Calculated properties

Calculations on LiBeSb (P6_3mc, hexagonal) with r²SCAN+rVV10 yield a ΔEf of -0.33 eV per atom.

Calculations on InGeTe2 (P2_1/c, monoclinic) with r²SCAN+rVV10 yield a ΔEf of -0.09 eV per atom.

With r²SCAN+U, we obtain for ZnNi3F8 (R-3, rhombohedral) a ΔEf of -2.34 eV per atom.

Calculations on K2SiS4 (P-1, triclinic) with r2SCAN yield a ΔEf of -1.11 eV per atom.

With HSE06, we obtain for Ac4Si3 (I-43d, cubic) a ΔEf of -0.64 eV per atom.

Calculations on Cs2RbHf3Ge3SbO16 (Cc, monoclinic) with r²SCANh yield a ΔEf of -2.56 eV per atom.

With rev-vdW-DF2, we obtain for TlBa2BiAsF5 (P3m1, trigonal) a ΔEf of -2.70 eV per atom.

With HSE06, we obtain for LuVRu2 (Fm-3m, cubic) a ΔEf of -0.35 eV per atom.

Calculations on Na2TaNbO4 (P-6m2) with r2SCAN yield a ΔEf of -2.44 eV per atom.

With r²SCAN+rVV10, we obtain for Zn2PdO3 (Immm, orthorhombic) a ΔEf of -1.12 eV per atom.

Calculations on rock-salt ScN with HSE06 yield a ΔEf of -2.07 eV per atom. In experiments on it, the formation enthalpy is -75 kcal/mol, or -1.63 eV/atom (298 K).

With r2SCAN, we obtain for VO (Cmcm) a ΔEf of -2.22 eV per atom. In the lab, VO (face-centred cubic, Fm-3m) shows a formation enthalpy of -431.8 kJ/mol (298 K).

With HSE06, we obtain for Ba2SrTeO6 (C2/m, monoclinic) a ΔEf of -2.37 eV per atom.

Calculations on CsK2Fe8Te8 (Cm, monoclinic) with r2SCAN yield a ΔEf of -0.41 eV per atom.

With r²SCAN+U, we obtain for Gd2CuTiO6 (P21/m) a ΔEf of -3.10 eV per atom.

With r2SCAN, we obtain for CaNd3Sc4Te8 (P2/m) (no spin) a ΔEf of -1.49 eV per atom.

Calculations on ScCu3Al2 (P-3m1, trigonal) with r2SCAN yield a ΔEf of -0.32 eV per atom.

Calculations on TiW2Tc (Pmma, orthorhombic) with r2SCAN yield a ΔEf of -0.27 eV per atom.

With r2SCAN, we obtain for BaMn2NHTe2 (Imm2) a ΔEf of -0.86 eV per atom.

Calculations on ScRh3O6 (R3) with r2SCAN yield a ΔEf of -1.62 eV per atom.

Calculations on Be2ScTaO6 (R-3, rhombohedral) with r2SCAN yield a ΔEf of -3.16 eV per atom.

With r2SCAN, we obtain for Cu11Zn3GeS15 (P31m) a ΔEf of -0.44 eV per atom.

With r2SCAN, we obtain for MgMn3N (Pm-3m, cubic) a ΔEf of -0.28 eV per atom.

Calculations on rock-salt SnS (Fm-3m, cubic) with r2SCAN yield a ΔEf of -0.39 eV per atom. When SnS (Pnma) is measured, the formation enthalpy is -0.52039 eV/atom (298 K).

Calculations on 6R-CaSi2 (R-3m) with r²SCAN+rVV10 yield a ΔEf of -0.44 eV per atom. When CaSi2 (R-3m) is measured, the formation enthalpy is -151 kJ/mol.

Calculations on LiBe2GaSe4 (I-42m) with r²SCAN+rVV10 yield a ΔEf of -0.95 eV per atom.

With r2SCAN, we obtain for GeSeS (I2_12_12_1, orthorhombic) a ΔEf of -0.35 eV per atom.

Calculations on TeS2 (R-3m, rhombohedral) with r²SCAN+D4 yield a ΔEf of 0.10 eV per atom.

Calculations on Sr8Zr2Ta19Fe19Co2Sb21S8 (Imm2, orthorhombic) with r2SCAN yield a ΔEf of -0.66 eV per atom.

With r2SCAN, we obtain for Ta8MoGa2Sn (Cccm) a ΔEf of -0.11 eV per atom.

With r²SCAN+rVV10, we obtain for cation-ordered orthorhombic ZnTiN2 a ΔEf of -1.11 eV per atom.

With r²SCAN+U, we obtain for BaCo2MnO6 (R-3, rhombohedral) a ΔEf of -1.89 eV per atom.